First-principles data

We ran DFT-HSE06 on a neutral selenium monovacancy in Ga2SSe2 [I41md] (calculated in a cell of 30 atoms) and found that its mean radial displacement of the defect's first coordination shell (positive outward) is 0.115 angstrom and its maximum atomic displacement in the host lattice is 1.174 angstrom.